DFT results

With DFT (PBE), we obtain for TmFeGa4 (Cmcm, #63) a formation enthalpy of -0.36 eV atom⁻¹.
Calculations on AgPb2 (P6/mmm) with DFT (PBEsol) yield a formation enthalpy of 0.27 eV atom⁻¹.